## Cu2ScAlO4 (C2/m), (111) surface
HSE06, with the vacuum from r2SCAN results
ionisation energy by HSE06: 5.25 eV
electron affinity by HSE06: 1.89 eV

## NeAs4XeO6 (Cm), (010) surface
HSE06, with the vacuum from r2SCAN+rVV10 results
ionisation energy by HSE06: 6.82 eV
electron affinity by HSE06 at the most stable face: 1.29 eV

## Al2LaLuO6 (No. 146), (11-20)-oriented surface, against: SiC
HSE06, with the vacuum from r2SCAN results
ionisation energy by HSE06: 7.55 eV
electron affinity by HSE06: 0.79 eV

## Al2AsSb (No. 122), (110)-oriented surface
HSE06, with the vacuum from r2SCAN+rVV10 results
ionisation energy by HSE06: 5.45 eV
electron affinity by HSE06: 3.62 eV

## r-boron nitride (No. 160), (11-20)-oriented surface, atoms: as cut
HSE06, with the vacuum from r2SCAN+rVV10 results
ionisation energy by HSE06: 7.30 eV
electron affinity by HSE06: 1.84 eV
experiment: BN (cubic, F-43m): electron affinity -0.3 eV